bare Ni(111), ordered monolayer of the amine C10H6F17N (R-NH2 → RNH2*, R = 1H,1H,2H,2H-perfluorodecyl), 2.4 molecules per nm², 1 per cell
functional: rev-vdW-DF2
remark: not checked against measurements
reaction energy per molecule (from the uncoated surface and the gas, negative if favourable): -1.81 eV
reaction energy per area (from the uncoated surface and the gas, negative if favourable): -4.3 eV/nm²
work function of the uncoated surface: 5.37 eV